| formula | space group | measured | method | remark | result |
|---|---|---|---|---|---|
| Pt4Ti3Ge4 | P-43m | - | DFT (r2SCAN) | the magnetic order is undecided | largest atomic magnetic moment 0.08 Bohr magnetons; magnetization 0.03 T; abs((N_↑ − N_↓)/(N_↑ + N_↓)) at EF 30 %; magnetic energy difference ΔE = E_other − EFM (lowest-energy other order) 1 meV per magnetic atom |
| PbCs2I4 | I4/mmm | - | r2SCAN+rVV10 | - | theoretical density 4.41 g cm⁻³; decomposition energy (negative if stable) 53 meV/atom; cohesive energy (E_coh) 2.81 eV atom⁻¹ |
| barium monoferrite | R3 | - | r2SCAN+U | - | total magnetic moment per atom 0.0 μ_B/atom |
| Fe8As | R-3 | - | DFT (r2SCAN) | - | formation energy 0.0 eV atom⁻¹ |
| PdCo4CeP3 | Cmcm | - | DFT (r2SCAN) | - | total magnetic moment per atom 0.6 μ_B/atom |
| cubic thallous iodide | Pm-3m | TlI (Cmcm): formation enthalpy -123.8 kJ/mol (298 K) | HSE06+D3 | - | formation energy -0.7 eV atom⁻¹ |
| IrRuF6 | R-3 | - | r2SCAN+rVV10 | - | total magnetic moment per atom 0.1 μ_B/atom |
| AgKCl3 | P21/c | - | HSEsol | - | total magnetic moment per atom 0.0 μ_B/atom |
| lanthanum cobalt oxide | P-1 | LaCoO3 (R-3c): band gap 0.3 eV, density 7280 kg/m³ (298 K, from lattice constants) | r2SCANh | - | theoretical minimum direct energy gap 1.96 eV; theoretical density 7.19 g cm⁻³ |
| U2Pa2Sb3 | P-4m2 | - | DFT (PBE) | - | theoretical density 10.77 g cm⁻³; decomposition energy (negative if stable) 423 meV/atom; cohesive energy (E_coh) 4.89 eV atom⁻¹; D(EF) 2.65 per eV per atom |
| Ti5GeSb2 | I4/mcm | - | two-component LDA | - | positron bulk lifetime τb 142 ps |
| gallium(II) selenide | Pnnm | - | DFT (PBE) | - | total magnetic moment per atom 0.0 μ_B/atom |